DFT results

We ran DFT-PBEsol on Ba4N3PPd8Sb4 [I4mm, no. 107] (remark: doubtful: the cell and its end members may not have kept one structure) and found that its mixing enthalpy with respect to P4mm BaPd2PSb and P4mm BaPd2NSb is 29.04 meV/atom.